Simulation summary

Zr$_{2}$NiS$_{4}$ (#12) by HSE06 hybrid DFT → highest Ni on-site moment magnitude within atom-centered spheres 0.99 Bohr magnetons
C17H15N2O2 (Cc) by HSE06 hybrid DFT → highest O on-site moment magnitude within atom-centered spheres 0.24 Bohr magnetons, highest N on-site moment magnitude within atom-centered spheres 0.18 Bohr magnetons
CoLaN$_{3}$ (#2) by HSE06 hybrid DFT → highest Co on-site moment magnitude within atom-centered spheres 1.32 Bohr magnetons, highest N on-site moment magnitude within atom-centered spheres 0.17 Bohr magnetons
Cr$_{5}$Mn$_{3}$O$_{16}$ (#8) by HSE06 hybrid DFT → highest Mn on-site moment magnitude within atom-centered spheres 2.68 Bohr magnetons, highest Cr on-site moment magnitude within atom-centered spheres 1.83 Bohr magnetons, highest O on-site moment magnitude within atom-centered spheres 0.12 Bohr magnetons